Computed values

Ag2Au8Zn (C2/m); r2SCAN meta-GGA; cell volume per atom 17.2 Å3/atom
Cs2Zn(N3)4 (Pca21); r2SCAN meta-GGA; B/G ratio 2.36; longitudinal sound velocity 2.61 km s⁻¹; transverse elastic wave velocity v_t 1.36 km s⁻¹; mean acoustic wave velocity 1.52 km s⁻¹; Debye temp. 172 K; minimum lattice contribution to the thermal conductivity 0.43 W m⁻¹ K⁻¹
Ni2PtSn (Fm-3m); r2SCAN meta-GGA; Im ε_inter at ħω = 0.5 eV 38; Im ε_inter at ħω = 0.75 eV 21; Im ε_inter at ħω = 1 eV 19; Im ε_inter at ħω = 1.25 eV 16; Im ε_inter at ħω = 1.5 eV 17; Im ε_inter at ħω = 2 eV 14
Cs2RhCl2F4 (I4/mmm); r²SCAN shifted to the HSE06 gap; n_o(589 nm) 1.70; refractive index at 589 nm for light polarized along c 1.88
Sb2(SO4)3 (P21/c); r2SCAN meta-GGA; C11 77.9 GPa; C12 -2.7 GPa; C13 18.1 GPa; C22 53.2 GPa; C23 13.6 GPa; C33 53.6 GPa
LiPbPuCl6 (P-31c); r²SCAN+rVV10; calculated band gap E_g 1.09 eV
CaYRu4 (F-43m); r²SCAN + spin-orbit coupling; orbital moment per Y atom (M ∥ a) -0.003 μ_B; orbital moment per Ru atom (M ∥ a) 0.049 μ_B
Sr3Fe2O5 (Immm); r²SCAN+U; mean Bader effective charge Q_B of Sr 1.56 e; mean Bader effective charge Q_B of Fe 1.24 e; mean Bader effective charge Q_B of O -1.43 e
Cu3Ge (Imm2); r2SCAN meta-GGA; hyperbolic bandwidth 0.00 eV; average imaginary part of the interband relative permittivity (800–2500 nm) 33
K2Pd3PtSe6 (R-3m); r²SCAN + spin-orbit coupling; hole-band spin splitting 0.00 meV; VB spin-splitting coefficient α 0.00 eV Å; conduction-electron spin splitting 0.00 meV; spin-splitting coefficient α_CB 0.00 eV Å
C11H8N3NiS4 (P-1); r²SCAN+rVV10; hole effective mass m_h* at 13° from the (001) normal 7.7 m0; hole mass 15° off the a-axis 26 m0
Li4GeV2SiO10 (P-4m2); r²SCAN+U; electric field gradient V_zz at Si 0.23 ×10²¹ V/m²; asymmetry parameter η of the Si EFG tensor 0.01
CaRh2Ga2 (P4/mbm); r2SCAN meta-GGA; spectral reflectance R(λ) at 450 nm 41 %; spectral reflectance R(λ) at 550 nm 53 %; spectral reflectance R(λ) at 633 nm 51 %; spectral reflectance R(λ) at 650 nm 51 %
ZrNiGe2 (P4/nmm); r2SCAN meta-GGA; spectral reflectance R(λ) at 450 nm 49 %; spectral reflectance R(λ) at 550 nm 53 %; spectral reflectance R(λ) at 633 nm 52 %; spectral reflectance R(λ) at 650 nm 53 %
YSi3 (Cmcm); r2SCAN meta-GGA; electric field gradient V_zz at Y -2.44 ×10²¹ V/m²; asymmetry parameter η of the Y EFG tensor 0.02
PtInGa (P-62m); r2SCAN meta-GGA; calculated band-gap energy (incl. SOC) 0.00 eV